Compound, experimental value, Functional, Density [g/cm³], Mean distance to the nearest neighbour [Å], Lattice constant a [Å], Shortest distance from W to another atom [Å]
zinc blende WN, "WN (hexagonal, P-6m2): density 15940 kg/m³", PBEsol, 13.26, 2.004, 4.627, 2.004